First-principles data

* In-Ga-O in the amorphous phase (In:Ga at. ratio 1:5), metal atom (of those within 4 Å) whose 1s level changes most at interstitial H (charge +1): HSE06 on r2SCAN geometries (remark: such values missed their lab check, which had only other elements; a learned potential made the glass; some sites include a lasting rearrangement of the glass) average absolute ¹¹⁵In quadrupole coupling constant C_Q over 8 sites occupied by In 259 MHz, magnitude of the ¹¹⁵In NQCC C_Q, lowest of 8 In-occupied sites 197 MHz, ¹¹⁵In nuclear quadrupole coupling constant C_Q (absolute value, maximum over 8 indium sites) 377 MHz, 1σ scatter of absolute ¹¹⁵In C_Q values over 8 sites occupied by In 59 MHz, site-averaged magnitude of C_Q for ¹¹⁵In coordinated to 5 O (3 sites) 236 MHz, site-averaged magnitude of C_Q for ¹¹⁵In coordinated to 6 O (5 sites) 273 MHz
* In-Zn-O in the amorphous phase (In:Zn at. ratio 1:1), nearest metal to an H on metal at interstitial H (charge -1): HSE06 on r2SCAN geometries (remark: such values missed their lab check, which had only other elements; a learned potential made the glass; some sites aren't minima in HSE06; some sites include a lasting rearrangement of the glass; most sites probably have a lower form) average absolute ¹¹⁵In quadrupole coupling constant C_Q over 11 sites occupied by In 264 MHz, magnitude of the ¹¹⁵In NQCC C_Q, lowest of 11 In-occupied sites 154 MHz, ¹¹⁵In nuclear quadrupole coupling constant C_Q (absolute value, maximum over 11 indium sites) 435 MHz, 1σ scatter of absolute ¹¹⁵In C_Q values over 11 sites occupied by In 89 MHz, mean ¹¹⁵In abs(C_Q), 5 sites bonded to 4 O and 1 H 257 MHz, mean ¹¹⁵In abs(C_Q), 5 sites bonded to 5 O and 1 H 293 MHz
* amorphous In2O3, nearest metal to an H on metal at interstitial H (charge -1): LAK on r2SCAN geometries (remark: such values missed their lab check, which had only other elements; a learned potential made the glass; some sites aren't minima in HSE06; some sites include a lasting rearrangement of the glass; most sites probably have a lower form) mean ¹¹⁵In abs(C_Q), 3 sites bonded to 6 O and 1 H 187 MHz
* amorphous In-Ga-Zn-O (In:Ga:Zn = 5:1:3), metal with a share of the trapped electrons at an O vacancy (charge 0): HSE06 on r2SCAN geometries (remark: such values missed their lab check, which had only other elements; a learned potential made the glass; some sites may ionize in a larger cell; some sites aren't minima in HSE06) average absolute ¹¹⁵In quadrupole coupling constant C_Q over 22 sites occupied by In 216 MHz, magnitude of the ¹¹⁵In NQCC C_Q, lowest of 22 In-occupied sites 92 MHz, ¹¹⁵In nuclear quadrupole coupling constant C_Q (absolute value, maximum over 22 indium sites) 403 MHz, 1σ scatter of absolute ¹¹⁵In C_Q values over 22 sites occupied by In 77 MHz, site-averaged magnitude of C_Q for ¹¹⁵In coordinated to 4 O (9 sites) 224 MHz
* low-density non-crystalline InGaZnO4 (mass density 5.24 g/cm³), metal with a share of the trapped electrons at interstitial H (charge -1; with two electrons trapped on metals): LAK on r2SCAN geometries (remark: such values missed their lab check, which had only other elements; a learned potential made the glass; some sites may ionize in a larger cell; some sites aren't minima in HSE06; most sites include a lasting rearrangement of the glass; most sites are probably less stable than at charge +1) average absolute ¹¹⁵In quadrupole coupling constant C_Q over 37 sites occupied by In 308 MHz, magnitude of the ¹¹⁵In NQCC C_Q, lowest of 37 In-occupied sites 103 MHz, ¹¹⁵In nuclear quadrupole coupling constant C_Q (absolute value, maximum over 37 indium sites) 473 MHz, 1σ scatter of absolute ¹¹⁵In C_Q values over 37 sites occupied by In 89 MHz, site-averaged magnitude of C_Q for ¹¹⁵In coordinated to 4 O (14 sites) 292 MHz
* amorphous In-Ga-Zn-O (In:Ga:Zn = 2:1:3), nearest metal to an H on metal at an O vacancy holding two H (charge +2): HSE06 on r2SCAN geometries (remark: such values missed their lab check, which had only other elements; a learned potential made the glass; some sites include a lasting rearrangement of the glass) average absolute ¹¹⁵In quadrupole coupling constant C_Q over 4 sites occupied by In 313 MHz, magnitude of the ¹¹⁵In NQCC C_Q, lowest of 4 In-occupied sites 208 MHz, ¹¹⁵In nuclear quadrupole coupling constant C_Q (absolute value, maximum over 4 indium sites) 469 MHz, 1σ scatter of absolute ¹¹⁵In C_Q values over 4 sites occupied by In 111 MHz